Q: What does rev-vdW-DF2 give for the band of the bend of SiH bonded to two Cl and Si (2 modes per cell) at the reacting site after the step SiH2Cl2(g) → SiHCl2* + H* (at two neighbouring top atoms (bare Si and bare Si)) on Si(111) covered with hydrogen except at the reacting site (cell area 1.2 nm²) (remark: not checked against measurements; the product may have lower forms)?
A: The out-of-plane IR intensity per cell is 56 km/mol.

Q: What does DFT (PBEsol) give for the band of the rock of CH3 bonded to Si (mixed with the antisymmetric Si-C stretch of CH3 bonded to Si; the 3rd highest in wavenumber of 3 such; one mode per cell) at the reacting site after the step O-H* + SiMe3(NMe2) → O-SiMe2(NMe2)* + CH4 on a-SiO2 surface at a coverage of 4.1 OH/nm² (cell area 1.5 nm²) (remark: not checked against measurements; one small patch, and a learned potential made the glass; the product may have lower forms; rough, from few k-points)?
A: The infrared band strength per cell, summed over the two in-plane axes is 65 km/mol.